Q: What does PBEsol give for monoclinic CoIrSi2 (P21, #4)?
A: The lattice constant a is 4.562 Å, the lattice constant b is 4.594 Å, the lattice constant c is 4.579 Å, the density is 10.63 g/cm³, the mean distance to the nearest neighbour is 2.356 Å and the β of the conventional cell is 90.06 °.